Computed values

When the reaction MoF6 → MoF5* + F* on Ge(100)-(2×1), with one H on each dimer atom (1.28 nm² cell) is calculated with r²SCAN+rVV10, the length of the Mo-Ge bond created by the reaction, measured in the product is 3.07 angstrom and the length of the F-Ge bond created by the reaction, measured in the product is 1.97 angstrom.